(001) Nb₃Ga₂C surface (P4₁32), 8.8 Å film / r²SCAN / mean distance to the closest neighbouring atom 2.277 Å / film thickness t from the outermost nuclear positions 7.963 Å / minimum atomic pair distance r_min 1.957 Å
UNI (P4/nmm), two-dimensional structure, 2 layers / rVV10 / mean distance to the closest neighbouring atom 2.670 Å / thickness between the outermost atoms 15.80 Å / mean layer spacing 9.454 Å
(001) Bi₅Se₈ surface (F4̄3m), 6.0 Å film / r²SCAN / mean distance to the closest neighbouring atom 2.691 Å / film thickness t from the outermost nuclear positions 3.182 Å / minimum atomic pair distance r_min 2.655 Å
Ag2In3 (P4/mbm), (100) surface, 3.7 Å film / r²SCAN / mean distance to the closest neighbouring atom 2.852 Å / film thickness t from the outermost nuclear positions 2.105 Å / minimum atomic pair distance r_min 2.800 Å
(100) YCo₂Ge₂ surface (P4/nmm), 8.0 Å film / r²SCAN / mean distance to the closest neighbouring atom 2.422 Å / film thickness t from the outermost nuclear positions 6.447 Å / minimum atomic pair distance r_min 2.274 Å
(112̄0) CaLaAsSe surface (R3m), 6.4 Å film / HSE06 / mean distance to the closest neighbouring atom 2.920 Å / film thickness t from the outermost nuclear positions 4.432 Å / minimum atomic pair distance r_min 2.844 Å
(001) YZn₂Sn₂ surface (Cmcm), 8.6 Å film / PBEsol / mean distance to the closest neighbouring atom 2.783 Å / film thickness t from the outermost nuclear positions 6.854 Å / minimum atomic pair distance r_min 2.511 Å
(112̄0) ordered Zr₀.₅Ti₀.₅NiGe surface (R3m), 4.0 Å film / r²SCAN / mean distance to the closest neighbouring atom 2.323 Å / film thickness t from the outermost nuclear positions 2.072 Å / minimum atomic pair distance r_min 2.204 Å
(010) TiTaNi₂Si₂ surface (Amm2), 5.9 Å film / r²SCAN / mean distance to the closest neighbouring atom 2.410 Å / film thickness t from the outermost nuclear positions 4.202 Å / minimum atomic pair distance r_min 2.290 Å
ordered MoS₁.₅Te₀.₅ (P2/m), two-dimensional structure, 2 layers / HSE06+D3 / mean distance to the closest neighbouring atom 2.431 Å / thickness between the outermost atoms 10.01 Å / mean layer spacing 6.307 Å
(100) Rh₈Sn surface (I4/mmm), 8.1 Å film / r²SCAN / mean distance to the closest neighbouring atom 2.620 Å / film thickness t from the outermost nuclear positions 6.625 Å / minimum atomic pair distance r_min 2.549 Å
(100) Pb₄SnSe₅ surface (C2/m), 18.6 Å film / HSE06 / mean distance to the closest neighbouring atom 2.900 Å / film thickness t from the outermost nuclear positions 17.38 Å / minimum atomic pair distance r_min 2.678 Å
CaAl4 (I4/mmm), (100) surface, 10.7 Å film / r²SCAN / mean distance to the closest neighbouring atom 2.744 Å / film thickness t from the outermost nuclear positions 8.994 Å / minimum atomic pair distance r_min 2.542 Å
(112̄0) Hf₂InN surface (R3m), 6.4 Å film / r²SCAN / mean distance to the closest neighbouring atom 2.336 Å / film thickness t from the outermost nuclear positions 4.801 Å / minimum atomic pair distance r_min 2.049 Å
Mg6RhAg (I4/mmm), (100) surface, 4.6 Å film / r²SCAN / mean distance to the closest neighbouring atom 2.736 Å / film thickness t from the outermost nuclear positions 2.635 Å / minimum atomic pair distance r_min 2.565 Å
NbW₄S₈Se₂ (Cm), two-dimensional structure, 1 layer / r²SCAN+rVV10 / mean distance to the closest neighbouring atom 2.423 Å / thickness between the outermost atoms 3.472 Å / unit-cell edge length a 3.236 Å / b-axis lattice constant 28.03 Å
Mg7Sn (I4/mmm), (100) surface, 8.9 Å film / r²SCAN / mean distance to the closest neighbouring atom 3.090 Å / film thickness t from the outermost nuclear positions 6.958 Å / minimum atomic pair distance r_min 3.017 Å
(101) Ni₄CuAl₅ surface (P4/mmm), 8.5 Å film / r²SCAN / mean distance to the closest neighbouring atom 2.432 Å / film thickness t from the outermost nuclear positions 8.002 Å / minimum atomic pair distance r_min 2.356 Å
(112̄0) LuAuSi surface (P6̄m2), 6.4 Å film / r²SCAN / mean distance to the closest neighbouring atom 2.663 Å / film thickness t from the outermost nuclear positions 4.610 Å / minimum atomic pair distance r_min 2.524 Å
ordered GaP₀.₅Sb₀.₅, (010)-oriented film, about 7 Å thick ({11-20} on the underlying hexagonal axes), with Al for the outermost Ga / PBEsol / mean distance to the closest neighbouring atom 2.495 Å / thickness between the outermost atoms 5.840 Å / minimum distance d_min from a substitution site to any atom in the rest of the slab 2.415 Å
(100) ordered Cd₀.₂Hg₀.₈S₀.₄Se₀.₆ surface (Imm2), 6.4 Å film / r²SCAN / mean distance to the closest neighbouring atom 2.568 Å / film thickness t from the outermost nuclear positions 4.755 Å / minimum atomic pair distance r_min 2.494 Å
(010) Ni₅Si surface (Cmmm), 15.3 Å film / PBEsol / mean distance to the closest neighbouring atom 2.397 Å / film thickness t from the outermost nuclear positions 13.46 Å / minimum atomic pair distance r_min 2.364 Å
La5RuSn2 (Pbam), (010) surface, 6.2 Å film / r²SCAN / mean distance to the closest neighbouring atom 2.971 Å / film thickness t from the outermost nuclear positions 4.699 Å / minimum atomic pair distance r_min 2.642 Å
SrSn₂Ge₂, (112̄0)-oriented film, about 10 Å thick (on the ordered crystal's own axes), with Pb for the outermost Sn / PBEsol / mean distance to the closest neighbouring atom 2.845 Å / thickness between the outermost atoms 7.350 Å / minimum distance d_min from a substitution site to any atom in the rest of the slab 2.850 Å